Ti8Al2CN3O2 (space group No. 8)
functional: r²SCAN+rVV10
remark: doubtful: it includes the strain energy of another functional's geometry
Ti4AlC2O–Ti4AlN2O mixing energy (P-6m2 endmembers as reference): -13.30 meV per atom